Computed values

We ran PBEsol's harmonic phonons, and in part a learned potential's expansion of a structure that it relaxed and DFT didn't on B1 barium oxide and found that its band gap zero-point renormalisation (ZPR) is -245 meV, its zero-point plus thermal correction to the bandgap at T = 300 K is -149 meV and its temperature coefficient of the band gap near 300 K is 0.222 meV/K.
When CsCl-type LiAg is calculated with DFT-r2SCAN, the ΔH_f is -0.2 eV atom⁻¹.
When LuHf₂TaO₈ in Cmc2₁, #36 is calculated with DFT-PBEsol, the atomic volume is 11 Å³/atom.
When Fe₃NiAs₄ in P2₁/m, #11 is calculated with DFT-r2SCAN, the crystallographic density D_x is 7.76 g/cm3, the energy relative to the most stable decomposition products is 32 meV per atom, the atomisation energy per atom is 3.90 eV atom⁻¹ and the total density of states (TDOS) at E_F is 0.24 per eV per atom.
We ran DFT-HSE06 on CsCuMoSe₄ in I4̄, #82 and found that its calculated electronic band gap is 1.7 eV.
When TlMo3S3 in P63/m is calculated with r²SCAN+rVV10, the crystallographic density D_x is 6.80 g/cm3, the energy relative to the most stable decomposition products is -25 meV per atom and the atomisation energy per atom is 4.90 eV atom⁻¹.
When NaAcTeF₂ in R3̄m, #166 is calculated with DFT-HSE06, the calculated minimum direct band gap is 3.57 eV and the crystallographic density D_x is 6.15 g/cm3.
When ErIr₂Si in Pnma, #62 is calculated with DFT-PBE, the G is 68.9 GPa and the Young modulus is 184 GPa.
When BaGd₂F₈ in C2/m, #12 is calculated with DFT-r2SCAN, the ε_p of occupied Ba states is -8.75 eV and the p-band separation ΔE = E_bottom(F p) − E_top(Ba p) is 4.93 eV.
When YMn₃Co₃P₄ in P6̄m2, #187 is calculated with DFT-PBE, the calculated electronic band gap is 0.0 eV.
We ran HSEsol on RbNaZnS₂ in C2/c, #15 and found that its calculated electronic band gap is 3.4 eV.
When Ni₂(PO₄)F in I4₁/amd, #141 is calculated with r²SCAN+U, the maximum altermagnetic spin splitting is 0.37 eV, the avg. altermagnetic splitting ΔE_avg is 0.089 eV and the energy by which the lowest altermagnetic ordering is favored over its best non-AM competitor is 2.9 meV per magnetic atom.